Calculated properties

Within r2SCAN+rVV10, GaN (wurtzite), Sc content 20.8% of cation sites (zero stress, one Ga38Sc10N48 special quasirandom structure (SQS), single-domain) (remark: not checked against measurements) is found to have an e33 of 1.32 C/m², an e31 of -0.50 C/m², an e15 of -0.29 C/m² and a piezoelectric stress constant e31,f of a clamped thin film of -1.04 C/m².
Within DFT (r2SCAN), Ag on Ru's site at the coherent twin boundary on (10-12) in Ru (P63/mmc) (remark: not checked against measurements; the reference site may not be converged) is found to have an E_seg at the tighter in-plane site of the fault, negative for binding of 0.119 eV and a ΔE_seg (most favorable site near the fault, negative = segregation favored) of -0.525 eV.
C at the coincidence interface of Ir(111) with Si-terminated 3C-SiC(111) (one solute atom per 0.77 nm², matched at 4:3 surface cells, rotated by 30°, SiC strained by 1.9% and 1.9%) was studied in DFT (r2SCAN) (remark: this method missed its lab check; an idealized interface, with no sites tried inside the SiC; the conductor would break within itself first; includes a transfer of charge that parted faces wouldn't have), where its Rice-Wang change in cleavage work per impurity atom (negative when embrittling), impurity left on the SiC side of the cleaved interface equals -0.92 eV and its change in work of separation per unit area, solute on the SiC fracture surface equals -0.19 J/m².
Within a collision-limit estimate on ωB97M-V//PBE0-D3(BJ) with Lindemann falloff, the gas-phase reaction cyclo[C(CH3)CH2CH2CH2CH] → cyclo[C(CH3)CHCH2CH2CH] + H (remark: not checked against measurements) is found to have a lg(k_upper / s⁻¹) at 300 °C, 100 Pa of N2 of -15.2.